TiTaAlN [P-6m2]
functional: r²SCAN
calculated SOC-corrected band gap: 0.00 eV

AsInSr [Pnma]
functional: HSE06
calculated SOC-corrected band gap: 0.00 eV

ScFe4Sb12 [Im-3]
functional: r²SCAN
calculated SOC-corrected band gap: 0.00 eV

Ca5Ir19P12 [P-62m]
functional: r²SCAN
calculated SOC-corrected band gap: 0.00 eV

Ga3Sb3Zr10 [P-62m]
functional: r²SCAN
calculated SOC-corrected band gap: 0.00 eV

CuIr2Y2 [C2/c]
functional: r²SCAN
calculated SOC-corrected band gap: 0.00 eV

CmBrCl2 [Pm]
functional: r2SCAN+rVV10
calculated SOC-corrected band gap: 3.21 eV

Ni2SnY2 [Immm]
functional: r²SCAN
calculated SOC-corrected band gap: 0.00 eV